[LAK ΔSCF on r2SCAN geometries] InGaZnO4 quenched into the amorphous state at 270 K ps⁻¹, O atom (of a hydroxyl; neighbours Zn at 1.95 Å (which has 4 O), Zn at 2.24 Å (5 O), In at 2.25 Å (6 O); H at 0.967 Å; 0.97 Å from the defect) at interstitial H (charge -1; as a hydroxyl; nearest metals Zn at 2.4 Å, Zn at 2.4 Å, In at 2.5 Å, Ga at 2.6 Å and In at 2.6 Å) (remark: a learned potential made the glass; metals trap two of the electrons, and in HSE06 such forms are almost never as stable as charge +1; without the cell's charged background, about 0.2 eV higher per unit of positive charge): ΔBE(O 1s) relative to the O mean in the defect-free film = 1.07 eV